Computed values

Rb2Na2Pb4SbAs3 (Cm), -1% biaxial strain in the (001) plane
functional: HSE
remark: doubtful
effective mass of electrons: 0.24 m₀

monoclinic Mg$_2$HgSe$_2$Te (#8)
functional: r²SCAN
effective mass of electrons: 0.17 m₀

MgHg2Se3 (Cc)
functional: WC
remark: doubtful: the gap is so narrow that the bands may be inverted
effective mass of electrons: 0.03 m₀

monoclinic AgBi$_3$O$_6$ (#10)
functional: mBJ
remark: doubtful
effective mass of electrons: 1.39 m₀

orthorhombic C$_2$N$_2$S$_2$Se (#62), +2.4% biaxial strain in the (001) plane
functional: HISS
effective mass of electrons: 0.80 m₀

Y6ScGaN8 (P2/m)
functional: r²SCAN
remark: doubtful
effective mass of electrons: 0.25 m₀

tetragonal LiHg$_2$InSe$_2$S$_2$ (#81), +1% biaxial strain in the (001) plane
functional: r²SCAN
effective mass of electrons: 0.14 m₀

tetragonal CHN, at 1 GPa
functional: MS-PBEl
effective mass of electrons: 1.03 m₀

Li2ZnGeO4 (I-42m)
functional: HSE
effective mass of electrons: 0.39 m₀

trigonal MgZn$_5$Se$_6$ (#156)
functional: GGA-PBEsol
effective mass of electrons: 0.10 m₀

monoclinic WSSe (#6), +2.25% uniaxial strain along [001], other dimensions held
functional: GFN1-xTB (tight binding)
remark: doubtful: it relaxed to a cell whose proportions differ from the given one's by over 8%
effective mass of electrons: 0.73 m₀

ordered CdS0.2Se0.2Te0.6 (#8)
functional: GGA-PBEsol
effective mass of electrons: 0.05 m₀

orthorhombic F (#69), at 4 GPa
functional: DFT-LDA
effective mass of electrons: 0.81 m₀

monoclinic CsRbK$_4$Cl$_6$ (#12)
functional: GGA-PBEsol
effective mass of electrons: 0.43 m₀

tetragonal K$_2$BaTa$_2$O$_7$ (#139), on the lattice of K2SrTa2O7
functional: r²SCAN
effective mass of electrons: 0.46 m₀

C10H4N2S2 (P-1), -0.5% biaxial strain in the (010) plane
functional: HSE06+D3
remark: doubtful
effective mass of electrons: 2.25 m₀

rhombohedral YbOCl (#166), -3% uniaxial strain along [11-20]
functional: r²SCAN+D3(BJ)
effective mass of electrons: 1.18 m₀

monoclinic C$_{20}$H$_{14}$S$_2$ (#14), at 3 GPa
functional: r²SCAN+D3(BJ)
effective mass of electrons: 1.28 m₀

tetragonal PbCdF$_4$ (#123), at 20 GPa
functional: HSE
effective mass of electrons: 0.44 m₀

monoclinic Sr$_5$N$_2$Se$_2$ (#12), at 6 GPa
functional: HSE
effective mass of electrons: 0.29 m₀

orpiment (As$_2$S$_3$), -2.4% uniaxial strain along [001]
functional: r²SCAN+D3(BJ)
effective mass of electrons: 1.28 m₀

monoclinic LaAlTiO$_5$ (#15), -1.5% biaxial strain in the (001) plane
functional: r²SCAN
remark: doubtful
effective mass of electrons: 3.56 m₀

CdAlBr5 (Immm)
functional: r²SCAN
effective mass of electrons: 0.17 m₀

orthorhombic MgHg$_2$ZnTe$_4$ (#25)
functional: GGA-PBEsol
effective mass of electrons: 0.04 m₀

monoclinic KLaTi$_2$O$_6$ (#12)
functional: GGA-PBEsol
remark: doubtful
effective mass of electrons: 1.74 m₀

CdZn5S6 (R3)
functional: mBJ
effective mass of electrons: 0.27 m₀

orthorhombic CuSiO$_3$ (#51)
functional: mBEEF
remark: not the ground state; doubtful
effective mass of electrons: 2.71 m₀

monoclinic As$_2$SSe$_2$ (#12), at 0.5 GPa
functional: rMS-RPBEl
effective mass of electrons: 0.16 m₀

orthorhombic TiCl$_2$ (#42), +0.5% biaxial strain in the (010) plane
functional: r²SCAN+D3(BJ)
remark: doubtful
effective mass of electrons: 1.20 m₀

orthorhombic Rb$_2$Ag$_2$ZrSe$_4$ (#21), at 2 GPa
functional: r²SCAN
remark: doubtful
effective mass of electrons: 0.41 m₀

triclinic C$_{16}$H$_4$F$_6$P$_2$Se$_2$ (#2)
functional: r²SCAN+D3(BJ)
effective mass of electrons: 4.01 m₀

BaGa2P2O7 (R32), on the lattice of BaGa2B2O7
functional: GGA-PBEsol
remark: doubtful: a control may not isolate what it is meant to, or may not be quite as described
effective mass of electrons: 2.51 m₀